| Compound | Symmetry | Case | Functional | Remark | IP [eV] | experiment |
|---|---|---|---|---|---|---|
| RbBr (rubidium bromide) | #221 | (110) face, 5.6 Å thick film | PBE+D3(BJ) | - | 5.3 | - |
| γ-GaSe | R3m | sheet, 3 layers | HSE06@PBE | - | 5.7 | GaSe (phase not stated): ionisation energy = 5.4 eV |
| anatase hafnium oxide | #141 | (100) face, 8.0 Å thick film | GGA-PBE | - | 6.7 | - |
| ordered Hg0.5Zn0.5S | #156 | (11-20) face, 7.9 Å thick film | HSE06@PBE | - | 6.6 | - |
| Sc2AlN3 | #71 | (001) face, 18.3 Å thick film | GGA-PBE | - | 3.3 | - |
| Li2SnN2 | #164 | (10-11) face, 10.1 Å thick film | PW91 | - | 3.8 | - |
| YAgF4 | R-3m | (11-20) surface, 4.0 Å film | DFT-LDA | - | 6.9 | - |
| Ge3H | - | sheet, with F for the outermost H | revPBE | - | 7.1 | - |
| Pb2SSe | R-3m | (11-20) surface, 8.5 Å film | GGA-PBEsol | - | 4.7 | - |
| Ga3Al3As2PSb3 | #157 | (10-10) face, 18.8 Å thick film | PBEsol+D3 | - | 4.6 | - |
| InGaS3 | #8 | (010) face, 7.7 Å thick film | r²SCAN | - | 6.6 | - |
| zincblende gallium arsenide | - | (110) face, 12.1 Å thick film | PBEsol+D3(BJ) | - | 4.9 | ionisation energy = 5.5 eV (zinc blende, single crystal, (110) face, cleaved in UHV) |
| zinc-blende CdS | F-43m | (110) surface, 8.2 Å film | r²SCAN | - | 6.3 | CdS (phase not stated): ionisation energy = 6.7 eV (single crystal, (110) face, 1x1 surface) |
| Bi2O2Te (bismuth oxytelluride) | #139 | (101) face, 7.6 Å thick film | GGA-PBEsol | - | 4.1 | - |
| M'-yttrium tantalate | #13 | (010) face, 10.8 Å thick film | GGA-PBEsol | - | 7.6 | - |
| CdSnMoO6 | #149 | (11-20) face, 5.3 Å thick film | revTPSS | - | 7.5 | - |
| In2GaP2As | #44 | (010) face, 6.1 Å thick film | vdW-DF-C09 | - | 4.8 | - |
| ordered GaP0.25As0.75 | #160 | (11-20) face, 10.1 Å thick film | GGA-PBE | - | 5.0 | - |
| Na2ZnSnO4 | #12 | (010) face, 7.9 Å thick film | GGA-PBEsol | - | 4.5 | - |
| diamond cubic Si | Fd-3m | (001) surface, 8.2 Å film, hydrogen-capped | r²SCAN | - | 5.3 | - |
| Ga3As2Sb | #44 | (100) face, 4.1 Å thick film | PBE0@PBE | - | 5.8 | - |
| ZnGeN2 (zinc germanium nitride) | #160 | (11-20) face, 4.8 Å thick film | DFT-LDA | - | 5.9 | - |
| MoSSe | P-3m1 | sheet, 5 layers | optB88-vdW | doubtful | 5.6 | - |
| Zn2HfSnO6 | #14 | (010) face, 10.7 Å thick film | GGA-PBEsol | - | 6.4 | - |